Calculated properties

Q: What does DFT (r2SCAN) give for the (100) surface of Fe2Co5Si (space group Pbam) (9.6 Å film)?
A: The average nearest-neighbor distance ⟨d$_{NN}$⟩ is 2.344 Å, the slab thickness d between the centres of the outermost atoms is 9.039 Å and the separation of the closest pair of atoms is 2.270 Å.

Q: What does DFT (r2SCAN) give for the (100) facet of Al$_2$NiRhLa (space group P4/nmm) (4.3 Å thick)?
A: The mean density of states in a window of roughly ±0.2 eV centred on E$_F$ is 0.538 states/eV per atom.

Task: estimate the DFT (PBEsol) result for V$_\text{Mo}^{0}$ (site 1 of 2) in Pt$_2$Mo$_5$Nb (space group P$\bar{4}$m2) (32-atom host supercell).
Answer: mean density of states in a window of roughly ±0.4 eV centred on E$_F$ 1.037 states/eV per atom

Task: estimate the DFT (r2SCAN) result for the (100) surface of Ti3W4 (space group Fmm2) (7.9 Å film).
Answer: mean density of states in a window of roughly ±0.2 eV centred on E$_F$ 1.102 states/eV per atom

Task: estimate the DFT (PBEsol) result for La4Ag3Cu (space group P4/mmm).
Answer: mean density of states in a window of roughly ±0.4 eV centred on E$_F$ 1.054 states/eV per atom

Task: estimate the DFT (PBEsol) result for In$_3$PAs$_2$ (space group P$\bar{3}$m1).
Answer: mean density of states in a window of roughly ±0.4 eV centred on E$_F$ 0.470 states/eV per atom

Task: estimate the DFT (PBEsol) result for PdPS (space group P2$_1$3) (remark: without LO-TO splitting).
Answer: highest-frequency Γ mode without LO–TO splitting 422 cm^-1

Task: estimate the hybrid DFT (HSE06) result for V$_\text{Te}^{0}$ in Y$_2$PTe (space group R$\bar{3}$m) (28 atoms per supercell, pure elements as reference) (remark: doubtful: it includes the strain energy of another functional's geometry).
Answer: E$_{form}$ 3.92 eV